{"compound": "ordered GaTe0.5Se0.5", "system": "neutral antisite Ga on the Te sublattice in a sheet, 32-atom supercell, referenced to the pure elements", "method": "r²SCAN+D3(BJ)", "remark": "doubtful: it includes the strain energy of another functional's geometry", "defect formation energy [eV]": 2.48}
{"compound": "Ca2Pt4Zn3Ga", "space_group": "P-4m2, No. 115", "system": "neutral antisite Ga on the Pt sublattice (site 1 of 3), 30-atom supercell, referenced to the pure elements", "method": "AM05", "remark": "doubtful: it includes the strain energy of another functional's geometry", "defect formation energy [eV]": 0.84}
{"compound": "SnPt4S10", "space_group": "C2/m, No. 12", "system": "neutral S vacancy (site 4 of 5), 30-atom supercell, referenced to the pure elements", "method": "r²SCAN+D3(BJ)", "defect formation energy [eV]": 2.34}
{"compound": "Pt3PdTe8", "space_group": "C2/m", "system": "neutral Pd-on-Te antisite (site 3 of 3), 36-atom cell, from the pure elements", "method": "PET-OMAD-S (machine-learned potential)", "remark": "doubtful: it relaxed to a cell whose proportions differ from the given one's by over 8%", "defect formation energy [eV]": 1.01}
{"compound": "CsCu4S3", "space_group": "P4/mmm, No. 123", "system": "neutral Cu vacancy, 32-atom supercell, referenced to the pure elements", "method": "PET-MAD-S 1.6 (machine-learned potential)", "defect formation energy [eV]": 0.46}
{"compound": "InGa3Al2Sb6", "space_group": "C2", "system": "neutral Ga vacancy (site 2 of 3), 36-atom cell, from the pure elements", "method": "PBEsol+D3", "remark": "doubtful: it includes the strain energy of another functional's geometry", "defect formation energy [eV]": 2.37}
{"compound": "Pd3Te8", "space_group": "R-3, No. 148", "system": "neutral antisite Pd on the Te sublattice (4-fold site), supercell of 33 atoms, under palladium-rich conditions", "method": "DFT-r2SCAN", "defect formation energy [eV]": 0.25}
{"compound": "Zr10In3Bi3", "space_group": "P-62m", "system": "neutral N interstitial, 32-atom cell, from the pure elements", "method": "DFT-PBEsol", "defect formation energy [eV]": -4.08}
{"compound": "MnFe2PtNi2", "space_group": "P4mm", "system": "neutral Fe-on-Mn antisite, 54-atom cell, from the pure elements", "method": "DFT-r2SCAN", "remark": "not the ground state", "defect formation energy [eV]": 0.48}
{"compound": "YNiP", "space_group": "P63/mmc", "system": "neutral Ni-on-Y antisite (site 1 of 2), 36-atom cell, from the pure elements", "method": "MACE-MPA-0 (machine-learned potential)", "defect formation energy [eV]": 3.83}
{"compound": "Zr3Cr2N5", "space_group": "C2/m, No. 12", "system": "neutral Cr vacancy, 30-atom supercell, referenced to the pure elements", "method": "PET-OMat-S (machine-learned potential)", "defect formation energy [eV]": -0.03}
{"compound": "Ta2V3Mo", "space_group": "R-3m, No. 166", "system": "neutral N interstitial, 24-atom supercell, referenced to the pure elements", "method": "r²SCAN-L", "remark": "doubtful: it includes the strain energy of another functional's geometry", "defect formation energy [eV]": -0.70}
{"compound": "ordered Ge0.25Si0.75", "space_group": "Pmmn, No. 59", "system": "neutral Si vacancy (next to 2 Ge and 2 Si), supercell of 32 atoms, under silicon-rich conditions", "method": "DFT-PBEsol", "defect formation energy [eV]": 3.09}
{"compound": "NaLaHf2O6", "space_group": "Imm2, No. 44", "system": "neutral F interstitial, 30-atom supercell, referenced to the pure elements", "method": "DFT-PBEsol", "defect formation energy [eV]": -0.70}
{"compound": "Ca4RhAg3", "space_group": "R-3m, No. 166", "system": "neutral Ca self-interstitial, 32-atom supercell, referenced to the pure elements", "method": "DFT-PBEsol", "remark": "doubtful", "defect formation energy [eV]": 2.29}
{"compound": "Ti3VSi2Ge2", "space_group": "Pmmm, No. 47", "system": "neutral Ti vacancy (site 3 of 3), 32-atom supercell, referenced to the pure elements", "method": "DFT-r2SCAN", "defect formation energy [eV]": 2.09}
{"compound": "KCuF3", "space_group": "Pm-3m, No. 221", "system": "neutral Cu vacancy, 40-atom supercell, referenced to the pure elements", "method": "rMS-RPBEl", "remark": "doubtful: it includes the strain energy of another functional's geometry", "defect formation energy [eV]": 1.23}
{"compound": "La2Pt3Zn4In", "space_group": "P-4m2, No. 115", "system": "neutral antisite In on the La sublattice, 30-atom supercell, referenced to the pure elements", "method": "r²SCAN+D3(BJ)-ATM", "remark": "doubtful: it includes the strain energy of another functional's geometry", "defect formation energy [eV]": 2.52}
{"compound": "MgTi2Pt2CuZn2", "space_group": "P-4m2", "system": "neutral Pt vacancy (8-fold site), 32-atom cell, from the pure elements", "method": "optB88-vdW", "remark": "doubtful: it includes the strain energy of another functional's geometry", "defect formation energy [eV]": 3.11}
{"compound": "Ba3Sc2TaO9", "space_group": "P-3m1", "system": "neutral Ta interstitial, 30-atom cell, from the pure elements", "method": "DFT-r2SCAN", "remark": "doubtful", "defect formation energy [eV]": 1.14}
{"compound": "ordered SnSe0.25Te0.75", "space_group": "P2/c, No. 13", "system": "neutral antisite Te on the Se sublattice, 32-atom supercell, referenced to the pure elements", "method": "DFT-PBEsol", "defect formation energy [eV]": 0.30}
{"compound": "ordered Sn0.0625Ge0.5625Si0.375", "space_group": "R3m, No. 160", "system": "neutral Ge vacancy (site 8 of 9), 48-atom supercell, referenced to the pure elements", "method": "WC", "remark": "doubtful: it includes the strain energy of another functional's geometry", "defect formation energy [eV]": 2.22}
{"compound": "Ag12CuIn3", "space_group": "P4/mmm", "system": "neutral Ag vacancy (site 1 of 5), 32-atom cell, from the pure elements", "method": "DFT-PBEsol", "defect formation energy [eV]": 0.82}
{"compound": "WMoS3Se", "space_group": "Cm, No. 8", "system": "neutral Mo vacancy, 36-atom supercell, referenced to the pure elements", "method": "DFT (LDA)", "remark": "doubtful: it includes the strain energy of another functional's geometry", "defect formation energy [eV]": 6.70}
{"compound": "MgCd2Zn4Te7", "space_group": "R3m, No. 160", "system": "neutral antisite Mg on the Zn sublattice (site 4 of 4), 42-atom supercell, referenced to the pure elements", "method": "SevenNet-0 (machine-learned potential)", "defect formation energy [eV]": -0.86}
{"compound": "Na2CS3", "space_group": "C2/c", "system": "neutral C vacancy, 36-atom cell, from the pure elements", "method": "r²SCAN+D4", "defect formation energy [eV]": -0.08}
{"compound": "MgB2C2", "space_group": "Pnnm", "system": "neutral C interstitial, 60-atom cell, from the pure elements", "method": "DFT-r2SCAN", "defect formation energy [eV]": 4.40}
{"compound": "Sc2InGaN4", "space_group": "R3m, No. 160", "system": "neutral antisite In on the Ga sublattice, 32-atom supercell, referenced to the pure elements", "method": "DFT-HSE06", "remark": "doubtful: it includes the strain energy of another functional's geometry", "defect formation energy [eV]": 0.78}
{"compound": "LaCoC", "space_group": "P42/mmc, No. 131", "system": "neutral La vacancy, 24-atom supercell, referenced to the pure elements", "method": "DFT-r2SCAN", "defect formation energy [eV]": 5.43}
{"compound": "LaIn2BiSe4", "space_group": "P2/m, No. 10", "system": "neutral Se vacancy (next to 2 Bi, 3 In and 1 La), 32-atom supercell, referenced to the pure elements", "method": "DFT-r2SCAN", "defect formation energy [eV]": 2.16}
{"compound": "Hf3Co", "space_group": "Cmcm, No. 63", "system": "neutral Hf vacancy (14-fold site), supercell of 24 atoms, under cobalt-rich conditions", "method": "DFT-HSE06", "remark": "doubtful: it includes the strain energy of another functional's geometry", "defect formation energy [eV]": 2.88}
{"compound": "Ni6In2SnSb", "space_group": "P-6m2, No. 187", "system": "neutral antisite Sb on the In sublattice, 30-atom supercell, referenced to the pure elements", "method": "DFT-PBEsol", "defect formation energy [eV]": -0.62}